With DFT-r2SCAN, we obtain for Zr2WAu in P4/mmm a volume of 19.3 Å³/atom.
Calculations on Pd2Zn3 in P-3m1 (ε_biax = +1% in the (0001) plane) with DFT (LDA) yield a volume of 15.2 Å³/atom.